DFT results

2×1-reconstructed (100) face of silicon with each row consisting of identically oriented OH–Si–Si–H dimers, band of the Si-O stretch of OH bonded to Hf and Si (one mode per cell) at the reacting site before the step O-H* + O-HfCl3* → (O)2HfCl2* + HCl (earlier: HfCl4 binds at O-H and loses Cl as HCl), in-plane cell area of 1.2 nm² / r2SCAN+rVV10 / ν̃_harm: 723 cm-1 / harmonic wavenumber with deuterium substituted for hydrogen: 701 cm-1